Simulation summary

Q: What does GGA-PBEsol give for the band of the O-H stretch of weakly hydrogen-bonded OH bonded to Mg and Si (one mode per cell) at the reacting site after the step Mg-O-H* + Hf(NMe2)4 → Mg-O-Hf(NMe2)3* + HNMe2 (earlier: MgCp2 binds at O-H and loses Cp as CpH, then H2O replaces the grafted group's Cp with OH, releasing CpH) on α-cristobalite SiO2(101) surface with 4.9 single silanol groups per nm² (A_cell = 1.6 nm²) (remark: the product may have lower forms)?
A: The mean length of the bonds involved in the stretch is 0.987 Å.

Task: estimate the r²SCAN+rVV10 result for the band of the O-H stretch of OH bonded to two Ga (one mode per cell) at the reacting site after the step O-GaMe2* + H2O → O-GaMe(OH)* + CH4 (earlier: GaMe3 binds at O-H and loses Me as CH4) on OH-terminated amorphous InGaZnO4 (6.9 OH nm⁻²) (A_cell = 1.2 nm²) (remark: one small patch, and a learned potential made the glass; the product may have lower forms).
Answer: mean length of the bonds involved in the stretch 0.961 Å and k_∥ (Cartesian, interatomic, along the bond) 49.9 eV/Å²